We ran r2SCAN+rVV10 on BaPdSb in P6_3/mmc, hexagonal and found that its Ba 5p PDOS per atom integrated over occupied states is 6.0, its occupied Ba 5p band center relative to the Fermi level is -13.18 eV, its Pd 4d PDOS per atom integrated over occupied states is 9.5, its occupied Pd 4d band center relative to the Fermi level is -2.48 eV, its Sb 5s PDOS per atom integrated over occupied states is 1.7 and its occupied Sb 5s band center relative to the Fermi level is -8.94 eV.

When LaPtGa2Al4 in P4/mmm, tetragonal is calculated with DFT (r2SCAN), the shear modulus μ is 63.4 GPa, the E-modulus is 157 GPa, the Poisson ratio is 0.24, the ρ is 6.39 g/cc, the K is 101 GPa and the universal anisotropy factor AU is 0.14.

When DyOs2Si2 in I4/mmm is calculated with DFT (r2SCAN), the formation energy per atom is -0.8 eV per atom.

We ran DFT (r2SCAN) on sodium thiocyanate (NaSCN) in Pnma, orthorhombic and found that its C 2p PDOS per atom integrated over occupied states is 2.1, its occupied C 2p band center relative to the valence band maximum is -4.06 eV, its N 2p PDOS per atom integrated over occupied states is 3.8, its occupied N 2p band center relative to the valence band maximum is -3.36 eV, its S 3p PDOS per atom integrated over occupied states is 4.4 and its occupied S 3p band center relative to the valence band maximum is -2.01 eV.

When CsGa7 in R-3m, rhombohedral is calculated with DFT (r2SCAN), the shear modulus μ is 25.5 GPa, the E-modulus is 64.0 GPa, the Poisson ratio is 0.26, the ρ is 5.60 g/cc, the K is 43.9 GPa and the universal anisotropy factor AU is 0.64.

We ran DFT (r2SCAN) on Zr2Ti3Ni2 in C2/m, monoclinic and found that its real part of the dielectric constant at a wavelength of 633 nm is 0.32 and its imaginary permittivity ε″ at 633 nm is 22.

We ran DFT (r2SCAN) on Ni5RuRh4 in C2/m, monoclinic and found that its local magnetic moment on Ru is 0.94 μB.

We ran DFT (r2SCAN) on La4ScIn5 in P4/mmm, tetragonal and found that its bulk modulus B0 is 54 GPa.

When V4Ir2CN in P-3m1, trigonal is calculated with DFT (r2SCAN), the PDOS(EF) of vanadium 3d orbitals per eV per atom of V is 0.72, the PDOS(EF) of iridium 5d orbitals per eV per atom of Ir is 0.52, the PDOS(EF) of carbon 2p orbitals per eV per atom of C is 0.041 and the PDOS(EF) of nitrogen 2p orbitals per eV per atom of N is 0.044.

We ran DFT (r2SCAN) on MgIrZn4 in P6/mmm, hexagonal and found that its Bader partial charge averaged over Mg sites is 1.62 e, its Bader partial charge averaged over Ir sites is -1.39 e and its Bader partial charge averaged over Zn sites is -0.06 e.

We ran DFT (r2SCAN) on La4Ru2Ag5 in P2/m and found that its cell volume per atom is 24 Å³ per atom.

When K4SnAs2F14 in P-1, triclinic is calculated with DFT (r2SCAN), the effective mass of electrons is 2.40 m_e.

We ran hybrid DFT (HSE06) on Mn7V5O16 in P2_1/c, monoclinic and found that its size of the largest magnetic moment inside any manganese atomic sphere is 4.04 μB and its size of the largest magnetic moment inside any vanadium atomic sphere is 1.52 μB.

When BaNi2In in R-3m, rhombohedral is calculated with DFT (r2SCAN), the shear modulus μ is 21.6 GPa, the E-modulus is 57.9 GPa, the Poisson ratio is 0.34, the ρ is 6.58 g/cc, the K is 56.8 GPa and the universal anisotropy factor AU is 1.7.

When YPd9Sn2 in P4/mmm, tetragonal is calculated with DFT (r2SCAN), the D(EF) is 0.16 per eV per atom.

When La3YIn2 in Pmc2_1, orthorhombic is calculated with DFT (r2SCAN), the unscreened intraband plasma energy is 1.60 eV, the lowest bare plasma energy over all polarisations is 1.49 eV, the lowest plasmon energy is 11.70 eV, the Q_LSP (−ε′/ε″) at 633 nm is 0.24, the solar absorptance αs (opaque) is 40 % and the fraction of daylight transmitted by a 10-nm-thick film is 24 %.